Calculated properties

a-HfO2 with a surface OH coverage of 6.7 per nm², reaction O-H* + HfCpCl3 → O-Hf(C5H5)Cl2* + HCl (HfCpCl3 = trichloro(cyclopentadienyl)hafnium) at a full inhibitor layer of butanethiol (bound by BuSH + OH* → C4H9S* + H2O; 3.3 per nm²), supercell area 1.19 nm², p_gas = 10 Pa by transition-state theory on rev-vdW-DF2//r2SCAN+rVV10 (remark: not checked against measurements; from a constrained structure, not a true saddle; one patch of a glass that a learned potential made; with estimated vibrations) -> log10 of the net rate per site in s⁻¹, ignoring competing reactions (150 °C) -1.3, log10 of the net rate per site in s⁻¹, ignoring competing reactions (250 °C) -1.6, log10 of the net rate per site in s⁻¹, ignoring competing reactions (350 °C) -1.7